Simulation summary

According to DFT-PBEsol, layered hexagonal AlN co-doped with 16.7 cat% Zn and 16.7 cat% Zr, held flat (epitaxial constraint: wurtzite-phase (0001), biaxial strain -2%, single quasirandom configuration, Al₃₂Zn₈Zr₈N₄₈) (remark: not checked against measurements) has an a lattice parameter of 3.161 Å and a lattice constant c of 4.775 Å. According to DFT-r2SCAN, an In atom (bonded to 6 O at 2.14 to 2.24 Å) in amorphous In-Ga-Zn-O (In:Ga:Zn = 1:4:1) (quenched sample no. 8, free of defects) (remark: such values missed their lab check, which had only other elements; a learned potential made the glass) has a ¹¹⁵In C_Q of -121 MHz and an asymmetry parameter of the nuclear quadrupole interaction of 0.40. According to HSE06-D3(BJ)//r2SCAN+rVV10, the etch step (*Ge)(*GeH)GeI2 + HI(g) → (*Ge)GeI3 + *GeH2 (HI breaking the Ge-Ge chain bond; once the site has reacted with 1 HI) on Ge(110) surface with each topmost Ge atom bonded to one H atom (A_cell = 1.36 nm²) (remark: not checked against measurements) has an E_ads = E(surface + reactant) − E(surface) − E(reactant) of -0.37 eV. According to RPBE + transition-state theory with a kT/h prefactor, near-interface Si dangling bond (back bonds: 2 Si, 1 O) in HfO₂ on Si(001) (0.4 Å into the Si from interface 1, the upper (001) face of Si against HfO2, total charge 0, reaction: Si-H + H′2 → Si-H′ + HH′) (remark: one path at one site in one model; the same calculation in HSE06 missed its lab check) has a log10 of the ZPE-corrected forward rate constant in s⁻¹ at 125 °C of -11.4 and a log10 of the ZPE-corrected forward rate constant in s⁻¹ at 400 °C of -1.3.